DFT results

Crystal  Symmetry  Method  Density of states N(E) averaged over approximately EF ± 0.2 eV [states/eV per atom]  Mean magnitude of the group velocity on the Fermi surface [10⁵ m/s]
cubic NbN  Fm-3m  PBE  0.426  9.062